First-principles data

Formula	Theory	Result
P42/nmc ZrO2(001) on P-1 HfZrO4(001) [baddeleyite (001)]	r2SCAN+rVV10 with HSE06 band edges	E<sub>v</sub>(ZrO<sub>2</sub>) - E<sub>v</sub>(HfZrO<sub>4</sub>) -0.594 eV; E<sub>c</sub>(ZrO<sub>2</sub>) - E<sub>c</sub>(HfZrO<sub>4</sub>) -0.270 eV
monoclinic In<sub>6</sub>S<sub>7</sub> (001) deposited on hexagonal BeO (10-10)	r2SCAN+rVV10 with HSE06 band edges	E<sub>v</sub>(In<sub>6</sub>S<sub>7</sub>) - E<sub>v</sub>(BeO) 2.76 eV; E<sub>c</sub>(In<sub>6</sub>S<sub>7</sub>) - E<sub>c</sub>(BeO) -6.13 eV
rhombohedral KLaO<sub>2</sub> (10-11) deposited on tetragonal SnO<sub>2</sub> (100), coincidence cell 2	r2SCAN+rVV10 with HSE06 band edges	E<sub>v</sub>(KLaO<sub>2</sub>) - E<sub>v</sub>(SnO<sub>2</sub>) 2.51 eV; E<sub>c</sub>(KLaO<sub>2</sub>) - E<sub>c</sub>(SnO<sub>2</sub>) 4.78 eV
Pm-3m KMgH3(110) on P-4m2 InGaAs2(112) [zincblende (110)]	r2SCAN+rVV10 with HSE06 band edges	E<sub>v</sub>(KMgH<sub>3</sub>) - E<sub>v</sub>(InGaAs<sub>2</sub>) -2.20 eV; E<sub>c</sub>(KMgH<sub>3</sub>) - E<sub>c</sub>(InGaAs<sub>2</sub>) 0.859 eV
monoclinic Ga<sub>2</sub>O<sub>3</sub> (100) deposited on tetragonal InGaP<sub>2</sub> (100) [zincblende (110)]	r2SCAN+rVV10 with HSE06 band edges	E<sub>v</sub>(Ga<sub>2</sub>O<sub>3</sub>) - E<sub>v</sub>(InGaP<sub>2</sub>) -2.47 eV; E<sub>c</sub>(Ga<sub>2</sub>O<sub>3</sub>) - E<sub>c</sub>(InGaP<sub>2</sub>) -0.0817 eV
Immm Na2PtO2(011) on P42/nmc HfO2(101)	r2SCAN+rVV10 with HSE06 band edges	E<sub>v</sub>(Na<sub>2</sub>PtO<sub>2</sub>) - E<sub>v</sub>(HfO<sub>2</sub>) 3.20 eV; E<sub>c</sub>(Na<sub>2</sub>PtO<sub>2</sub>) - E<sub>c</sub>(HfO<sub>2</sub>) 0.0892 eV
cubic GaN (110) deposited on orthorhombic Bi<sub>2</sub>MoO<sub>6</sub> (100)	r2SCAN+rVV10 with HSE06 band edges	E<sub>v</sub>(GaN) - E<sub>v</sub>(Bi<sub>2</sub>MoO<sub>6</sub>) 1.32 eV; E<sub>c</sub>(GaN) - E<sub>c</sub>(Bi<sub>2</sub>MoO<sub>6</sub>) 1.28 eV
SiO<sub>2</sub> (001) (P4<sub>1</sub>2<sub>1</sub>2) deposited on orthorhombic Ba<sub>2</sub>ZnSb<sub>2</sub> (010)	r2SCAN+rVV10 with HSE06 band edges	E<sub>v</sub>(SiO<sub>2</sub>) - E<sub>v</sub>(Ba<sub>2</sub>ZnSb<sub>2</sub>) -5.20 eV; E<sub>c</sub>(SiO<sub>2</sub>) - E<sub>c</sub>(Ba<sub>2</sub>ZnSb<sub>2</sub>) 1.74 eV
trigonal SnSe<sub>2</sub> (0001) deposited on cubic PbSe (111)	r2SCAN+rVV10 with HSE06 band edges	E<sub>v</sub>(SnSe<sub>2</sub>) - E<sub>v</sub>(PbSe) -1.28 eV; E<sub>c</sub>(SnSe<sub>2</sub>) - E<sub>c</sub>(PbSe) -0.327 eV
tetragonal AgGaTe<sub>2</sub> (110) deposited on cubic SrO (100)	r2SCAN+rVV10 with HSE06 band edges	E<sub>v</sub>(AgGaTe<sub>2</sub>) - E<sub>v</sub>(SrO) 1.84 eV; E<sub>c</sub>(AgGaTe<sub>2</sub>) - E<sub>c</sub>(SrO) -1.87 eV
P312 SrGeTeO6(0001) on P6322 BaAl2O4(0001)	r2SCAN+rVV10 with HSE06 band edges	E<sub>v</sub>(SrGeTeO<sub>6</sub>) - E<sub>v</sub>(BaAl<sub>2</sub>O<sub>4</sub>) -1.99 eV; E<sub>c</sub>(SrGeTeO<sub>6</sub>) - E<sub>c</sub>(BaAl<sub>2</sub>O<sub>4</sub>) -2.38 eV
hexagonal K3Sb(0001)/cubic Tl2PtCl6(111) interface	r2SCAN+rVV10 with HSE06 band edges	E<sub>v</sub>(K<sub>3</sub>Sb) - E<sub>v</sub>(Tl<sub>2</sub>PtCl<sub>6</sub>) 2.01 eV; E<sub>c</sub>(K<sub>3</sub>Sb) - E<sub>c</sub>(Tl<sub>2</sub>PtCl<sub>6</sub>) 0.320 eV
I41/a CaWO4(001) on Cmcm Ta3N5(110)	r2SCAN+rVV10 with HSE06 band edges	E<sub>v</sub>(CaWO<sub>4</sub>) - E<sub>v</sub>(Ta<sub>3</sub>N<sub>5</sub>) -2.16 eV; E<sub>c</sub>(CaWO<sub>4</sub>) - E<sub>c</sub>(Ta<sub>3</sub>N<sub>5</sub>) 1.18 eV
hexagonal LiO (11-20) deposited on cubic CdSe (110)	r2SCAN+rVV10 with HSE06 band edges	E<sub>v</sub>(LiO) - E<sub>v</sub>(CdSe) -1.08 eV; E<sub>c</sub>(LiO) - E<sub>c</sub>(CdSe) 1.89 eV
orthorhombic KAuO<sub>2</sub> (010) deposited on cubic ZnGa<sub>2</sub>O<sub>4</sub> (100)	r2SCAN+rVV10 with HSE06 band edges	E<sub>v</sub>(KAuO<sub>2</sub>) - E<sub>v</sub>(ZnGa<sub>2</sub>O<sub>4</sub>) 1.82 eV; E<sub>c</sub>(KAuO<sub>2</sub>) - E<sub>c</sub>(ZnGa<sub>2</sub>O<sub>4</sub>) 0.301 eV
Fd-3m Mg2GeO4(111) on Fdd2 TiP2S6(100)	r2SCAN+rVV10 with HSE06 band edges	E<sub>v</sub>(Mg<sub>2</sub>GeO<sub>4</sub>) - E<sub>v</sub>(TiP<sub>2</sub>S<sub>6</sub>) -2.14 eV; E<sub>c</sub>(Mg<sub>2</sub>GeO<sub>4</sub>) - E<sub>c</sub>(TiP<sub>2</sub>S<sub>6</sub>) 0.788 eV